First-principles data

Si (001) (2×1 phase, H-capped elsewhere), band of the bend of GeH bonded to Ge and two Si (2 modes per cell) at the reacting site after the step GeH4(g) → GeH3* + H* (at the two atoms of one dimer (bare Ge and bare Ge)), in-plane cell area of 2.4 nm² by r2SCAN+rVV10 (remark: not checked against measurements; this method's intensities are noisy on Si and Ge, and weak ones by twofold or more; the product may have lower forms) → infrared intensity per cell for polarization perpendicular to the surface 0.4 km/mol